First-principles data

| Crystal | Symmetry | System | Functional | Remark | Result |
|---|---|---|---|---|---|
| HfZrO4 | Pc | Ta on Hf's site next to Y on Zr's site, polar orthorhombic phase, Hf and Zr in alternate (001) planes, charge +1, spin 1/2, about C1 symmetry, nucleus: Y with 8 O at 2.19 to 3.02 Å, part of the defect, 2.38 Å from the atom with the most spin | r2SCAN on HSE06 geometries | a lower, rearranged state exists | integrated spin magnetization in the atom's Voronoi volume -0.002 electrons |
| α-quartz SiO2 | - | vacancy-S pair (V_O–S_O), charge +1, spin 1/2, about C1 symmetry, nucleus: Si with 4 O at 1.58 to 1.81 Å, part of the defect, 4.5 Å from the atom with the most spin | hybrid DFT (HSE06) | this charge is never the stable one; the isotropic part lacks core polarization | isotropic hyperfine constant a(²⁹Si) 0.04 MHz; axial spin-dipolar term b of the ²⁹Si A-tensor (A∥ = a_iso + 2b) -0.22 MHz |
| adsorbate-free amorphous InGaZnO4 | - | one impact of a neutral 25 eV Ar atom, at normal incidence, lateral offsets 1.57 Å from Ga (1.9 Å down from the top) and 1.76 Å from O (2.2 Å down from the top), surface at 0 K | r2SCAN molecular dynamics | one trajectory, not a mean; a learned potential made the glass | peak recoil kinetic energy of any single In atom in the slab 0.34 eV; peak recoil kinetic energy of any single Ga atom in the slab 2.03 eV; peak recoil kinetic energy of any single Zn atom in the slab 0.74 eV |
| bilayer GaTe (GaSe type), antiparallel, AbbA BaaB | - | stacking written from the bottom layer up, anion sites capitalized | r2SCAN+rVV10 | not checked against measurements | E_VBM − E_vac (top-side vacuum, k at 0.12 of Γ→K) -5.147 eV; layer 1 contribution to the VBM (layers counted from the bottom) 50 %; layer 2 contribution to the VBM (layers counted from the bottom) 50 %; M-valley conduction band edge E_c relative to the vacuum level on the upper side -3.962 eV; proportion of the conduction-band-edge state localised in layer 1 from the bottom 50 %; proportion of the conduction-band-edge state localised in layer 2 from the bottom 50 % |